Calculated properties

formula  system  method  remark  energy of the +2/+1 transition level relative to the valence-band edge of InAs [eV]  energy of the +1/0 transition level relative to the valence-band edge of InAs [eV]
As_In near the Al₂O₃/In-terminated InAs(001) interface  6.8 Å into the InAs from interface 1, the upper cation-terminated (001) face of InAs against Al2O3, at a site bonded to 4 As  r2SCAN  one site in one model; one charge is only metastable; the same calculation in HSE06 missed its lab check  0.24  0.31